DFT results

| compound | space group | system | method | remark | result | lab value |
|---|---|---|---|---|---|---|
| ceria (CeO2) | Fm-3m | (111) surface, 6.2 Å film | HSE06 | - | calculated bandgap 3.6 eV | bulk CeO2 (cubic, Fm-3m): band gap 3.2 eV |
| SnGe11Si4 | P1, no. 1 | V_Si[0] (site 2 of 4), periodic cell with 32 atoms | r2SCAN | - | N(E) within ~0.4 eV of EF 0.151 states/eV per atom | - |
| Ag9Al2Sn | P4/mmm, no. 123 | Sn_Al[0], 24-atom host supercell, chemical potentials taken from the elemental phases | HSE06 | doubtful: it includes the strain energy of another functional's geometry | formation enthalpy 0.4 eV | - |
| Zr6PdSn2 | P31m, no. 157 | Bi_Sn, 1 out of 6 | r2SCAN | - | cell parameter a 7.984 Å; c-axis lattice parameter 3.622 Å; ⟨d⟩ from the doped site to its 9 NNs 3.056 Å; relative change in volume per atom 0.568 % | - |
| LiMg3Rh4Zn4 | Cm, no. 8 | - | PET-MAD-S 1.6 (machine-learned potential) | - | volume per atom 14 Å³ per atom | - |
| TiO2 | P3_121, no. 152 | Cl_O, 1 out of 18 | PBEsol | - | cell parameter a 5.764 Å; c-axis lattice parameter 6.328 Å; ⟨d⟩ from the doped site to its 2 NNs 2.361 Å; relative change in volume per atom 2.226 % | - |
| Y8C4Bi | C2/m | (110) surface, 6.9 Å film | HSE06 | doubtful: the gap is so narrow that the bands may be crossed or inverted | calculated bandgap 0.0 eV | - |
| TiAu3Zn2 (110) surface | P4/mmm, no. 123 | thickness t = 8.6 Å | r2SCAN+D3(BJ)-ATM | - | calculated bandgap 0.0 eV | - |
| Ga4AlAsSb4 (010) surface | Cm, no. 8 | thickness t = 6.4 Å | LDA | doubtful: it includes the strain energy of another functional's geometry | γ_surf 0.7 J m-2 | - |
| Cr2Al (10-10) surface | P-3m1, no. 164 | thickness t = 3.5 Å | r2SCAN | - | film thickness (nucleus to nucleus) 1.853 Å | - |
| Ti4Co7Ge6 | Im-3m, no. 229 | Si_Ge, 1 out of 12 | PET-OMAD-S (machine-learned potential) | - | substitution energy E_sub -0.7 eV | - |
| BaMg2AgIn | I4mm, no. 107 | - | r2SCAN+D3(BJ) | - | ΔHf -0.3 eV/atom | - |
| BaCaSn | - | (001) film, about 10 Å thick, with Sr for the outermost Ba | HISS | - | ionization potential 2.8 eV | - |
| La3PdIn11 | P4/mmm, no. 123 | V_La[0] (12-fold site), periodic cell with 30 atoms | r2SCAN | - | mean outward relaxation of the nearest neighbours around the defect -0.118 Å; maximum displacement of a host atom from its unrelaxed position 0.180 Å | - |
| Hf2Zr2C3O | R-3m, no. 166 | S_O, 1 out of 4 | HSE06 | doubtful: it includes the strain energy of another functional's geometry | substitution energy E_sub 2.9 eV | - |
| Sc3NiAu2 | P4/mmm | Cu substituting for Au, 1 in 8 | PET-OMAD-S (machine-learned potential) | - | substitution energy E_sub 1.0 eV | - |